First-principles data

Q: What does r2SCAN give for monoclinic CaPt6B3 (Cm, No. 8)?
A: The unscreened Drude plasma energy is 3.45 eV, the minimum unscreened plasma energy over polarizations is 2.85 eV, the plasmonic FOM (−Re ε/Im ε) at 633 nm is 0.23, the solar absorptance of an opaque sample is 39 %, the VLT (10 nm film) is 23 % and the width of the hyperbolic region is 0.00 eV.

Task: estimate the HSE06 result for tetragonal Na2ZnGeSe4 (I-4, No. 82).
Answer: computed E_g 2.64 eV

Task: estimate the r2SCAN result for tetragonal K2ZnSnO4 (I-4, No. 82).
Answer: principal component of the electric field gradient at the zinc site 4.85 ×10²¹ V/m², EFG asymmetry parameter η at the Zn site 0.00, magnitude of the Zn quadrupole coupling constant 14.3 MHz, max. NQR freq. (Zn) 4.29 MHz, principal component of the electric field gradient at the tin site 6.02 ×10²¹ V/m² and EFG asymmetry parameter η at the Sn site 0.00

Q: What does r2SCAN+rVV10 shifted to the HSE06 gap give for orthorhombic Cs2ZnTiSe4 (Fddd, No. 70)?
A: The direct absorption edge (α = 1 μm⁻¹) is 3.16 eV, the computed absorption onset relative to the band gap is 0.23 eV, the direct absorption edge (α = 10 μm⁻¹) is 3.47 eV, the direct-transition absorption coefficient α(589 nm) is 0.00 per μm and the ideal PCE at 0.5 μm absorber thickness (direct transitions only) is 3.4 %.

Q: What does r2SCAN give for hexagonal HoCuPb (P63mc, No. 186)?
A: The formation energy from the elements is -0.51 eV per atom.

Q: What does r2SCAN+rVV10 give for Ba5SiSb2 (Pnma)?
A: The first-neighbor distance r(Ba–Si) is 3.20 Å and the first-neighbor distance r(Ba–Sb) is 3.56 Å.

Q: What does r2SCAN+rVV10 give for orthorhombic BaCrTe3 (Pbcm, No. 57)?
A: The barium 5d density of states at the Fermi energy per eV per barium atom is 0.048, the chromium 3d density of states at the Fermi energy per eV per chromium atom is 0.18, the tellurium 5s density of states at the Fermi energy per eV per tellurium atom is 0.009 and the tellurium 5p density of states at the Fermi energy per eV per tellurium atom is 0.22.

Q: What does r2SCAN give for tetragonal SrCa4Mg5 (P4/mmm, No. 123)?
A: The g(E_F) is 0.79 per eV per atom.

Task: estimate the r2SCAN result for orthorhombic Ga4Bi (Imma, No. 74).
Answer: bare plasma frequency ω_pl 7.16 eV, v_F,rms 10.7 ×10⁵ m/s, interconnect figure of merit ρλ 11.1 ×10⁻¹⁶ Ω m², lowest free-carrier plasma energy 5.56 eV, maximum plasma frequency 8.42 eV and ρ_0λ along the best axis 8.43 ×10⁻¹⁶ Ω m²

Task: estimate the r2SCAN result for rhombohedral BaZr(BO3)2 (R-3, No. 148).
Answer: distance to the convex hull 0.0 meV/atom, cohesive energy per atom 6.89 eV per atom and mass density 4.37 g/cm3

Task: estimate the r2SCAN result for orthorhombic EuPtSn (Pnma, No. 62).
Answer: europium 5d density of states at the Fermi energy per eV per europium atom 0.37, europium 4f density of states at the Fermi energy per eV per europium atom 0.85, platinum 5d density of states at the Fermi energy per eV per platinum atom 0.20, tin 5s density of states at the Fermi energy per eV per tin atom 0.034 and tin 5p density of states at the Fermi energy per eV per tin atom 0.49

Q: What does r2SCAN give for K4Au7Ge2 (R-3m)?
A: The G is 13.0 GPa, the E is 35.7 GPa, the Poisson's ratio is 0.37, the mass density is 8.14 g/cm3, the bulk modulus is 45.8 GPa and the elastic anisotropy index Aᵁ is 1.2.

Task: estimate the r2SCAN result for Y4InSn3 (Pmm2).
Answer: imaginary part of the dielectric constant due to interband transitions at 3 eV 13 and imaginary part of the dielectric constant due to interband transitions at 5 eV 10

Task: estimate the r2SCAN result for Hf6MoSb2 (P-62m).
Answer: electronic density of states N(E_F) with SO coupling 0.57 per eV per atom

Task: estimate the r2SCAN+rVV10 result for tetragonal CaEuH2I2 (P4mm, No. 99).
Answer: magnitude of m_s(Eu) with SOC 6.66 Bohr magnetons and total spin magnetic moment with spin-orbit coupling 6.98 μB per formula unit

Task: estimate the r2SCAN result for tetragonal La2ScMg5 (I4/mmm, No. 139).
Answer: lanthanum 5d density of states at the Fermi energy per eV per lanthanum atom 1.37, lanthanum 4f density of states at the Fermi energy per eV per lanthanum atom 0.13 and scandium 3d density of states at the Fermi energy per eV per scandium atom 1.69

Task: estimate the r2SCAN result for orthorhombic Ca4AgAuN (Cmcm, No. 63).
Answer: mean Bader charge on calcium atoms 1.37 e, mean Bader charge on silver atoms -1.65 e, mean Bader charge on gold atoms -1.80 e and mean Bader charge on nitrogen atoms -2.02 e

Q: What does r2SCAN+rVV10 give for La6ZnBi2 (P-62m)?
A: The atomic volume is 33.5 Å³ per atom.

Task: estimate the r2SCAN+U result for monoclinic BiMnO(PO4) (P21/c, No. 14).
Answer: electron band mass 1.30 m₀

Q: What does r2SCAN give for hexagonal Zr9Mo4Rh (P63/mmc, No. 194)?
A: The principal component of the electric field gradient at the rhodium site is 13.2 ×10²¹ V/m² and the EFG asymmetry parameter η at the Rh site is 0.00.

Q: What does r2SCAN give for rhombohedral LiAgPd2F6 (R3, No. 146)?
A: The electron band mass is 4.00 m₀.

Q: What does r2SCAN give for Mg3RhIr2Ga3 (P-62m)?
A: The bare plasma frequency ω_pl is 5.49 eV, the v_F,rms is 7.09 ×10⁵ m/s, the interconnect figure of merit ρλ is 12.2 ×10⁻¹⁶ Ω m², the lowest free-carrier plasma energy is 3.78 eV, the maximum plasma frequency is 6.17 eV and the ρ_0λ along the best axis is 10.1 ×10⁻¹⁶ Ω m².

Task: estimate the r2SCAN+rVV10 shifted to the HSE06 gap result for monoclinic MgGeF6·6H2O (P21/c, No. 14).
Answer: direct absorption edge (α = 1 μm⁻¹) 7.41 eV, computed absorption onset relative to the band gap 0.18 eV, direct absorption edge (α = 10 μm⁻¹) 9.49 eV, direct-transition absorption coefficient α(589 nm) 0.00 per μm and ideal PCE at 0.5 μm absorber thickness (direct transitions only) 0.0 %

Task: estimate the r2SCAN+rVV10 result for orthorhombic CsYZnTe3 (Cmcm, No. 63).
Answer: computed slope of the minimum direct gap vs. ln(V/V_0) 1.01 eV and bulk modulus 21.5 GPa